First-principles data

Zn2NiWRe2O14 [P-31c] by DFT-HSE06 → theoretical Eg 2.76 eV